- AlIn3P2AsSb (Pmm2, orthorhombic): BLYP calculated bandgap 0.00 eV
- barium tritelluride (P-421m, tetragonal), (100) slab, 7.9 Å film: PBEsol calculated bandgap 1.05 eV
- LuTaO4 (P2/c), (001) surface, 5.2 Å film: PBE calculated bandgap 3.20 eV
- tin dioxide (P3221, trigonal), (0001) slab, 10.4 Å film: PBE calculated bandgap 1.47 eV [experiment: bulk SnO2 (phase not stated): band gap = 3.6 eV (macroscopic bulk)]